- Sr3AuN (space group Pm-3m): HSE06 hybrid DFT wavenumber of the lowest-lying optical phonon at the Brillouin zone centre (negative if imaginary) 42.60 cm^-1
- ordered Cd$_{0.2}$Zn$_{0.8}$S$_{0.2}$Se$_{0.8}$ (space group R3m): HSE12s mean atomic volume 23.6 A^3/atom
- Ir$_2$PdLi$_3$ (space group Cmmm): DFT (PBEsol) electronic density of states near the Fermi level (within about 0.2 eV) 0.785 states/eV per atom
- B$_7$P$_2$N$_3$Sb$_2$ (space group R3m): SCAN electronic density of states near the Fermi level (within about 0.4 eV) 0.135 states/eV per atom